We ran PBEsol on MnCoAs [P4/nmm] ((001)-plane biaxial strain: +2%) (remark: doubtful) and found that its mean density of states in a window of roughly ±0.2 eV centred on EF is 0.368 states/eV per atom and its DOS spin polarization near EF is -15.02 %. When CsCl-type SiRu [Pm3̄m] is calculated with PBE (remark: doubtful), the mean density of states in a window of roughly ±0.2 eV centred on EF is 0.117 states/eV per atom. When ZrTiSi₂ [Pmmm] is calculated with PBE, the mean density of states in a window of roughly ±0.2 eV centred on EF is 0.515 states/eV per atom and the mean magnitude of the group velocity on the Fermi surface is 4.508 10⁵ m/s. When AlC [P6₃/mmc] is calculated with PW91, the mean density of states in a window of roughly ±0.2 eV centred on EF is 0.489 states/eV per atom and the mean magnitude of the group velocity on the Fermi surface is 4.812 10⁵ m/s.